{"formula": "V_O–2H complex near the interface of a-HfO2 on a-InGaZn4O7", "case": "depth in a-InGaZn4O7 = 0.6 Å, relative to interface 1", "xc": "HSE06 hybrid DFT", "remark": "one site in one model; one charge is only metastable; this method missed its lab check", "Et − Ev (+2/+1), a-InGaZn4O7 [eV]": 4.77}
{"formula": "hexagonal GaN", "case": "Si interstitial defect, charge state +4, free-carrier scattering neglected, defect concentration 1 × 10²⁰ cm⁻³, directionally averaged", "xc": "PBEsol (partly with r2SCAN force constants) + T-matrix and Boltzmann transport", "remark": "the same calculation in r2SCAN missed its lab check on dopants that give free carriers; the defect's scattering is probably a little low", "phononic thermal conductivity kph at 200 K [W/(m K)]": 117, "phononic thermal conductivity kph at 400 K [W/(m K)]": 61.3, "phononic thermal conductivity kph at 600 K [W/(m K)]": 44.4}
{"formula": "anatase TiO2 supercell of 12 formula units with 2 Ti replaced by Gd and 1 O vacancy", "case": "most stable of the configurations tested, unstressed, P1 space group", "xc": "DD-PBE0 on r2SCAN+rVV10 geometries", "remark": "not checked against measurements; the anatase cell is partly reconstructed; 4f levels left out", "theoretical electronic band gap [eV]": 4.20}
{"formula": "isolated Ga⁰–Os⁰ atom pair", "case": "energies in the center-of-mass system, collision at zero impact parameter, lowest state found", "xc": "scalar-relativistic CCSD(T)", "remark": "not checked against measurements; lacks spin-orbit coupling, which matters here; less sure, as one determinant describes the pair poorly", "closest-approach distance at 1 eV [Å]": 1.861, "closest-approach distance at 30 eV [Å]": 1.387}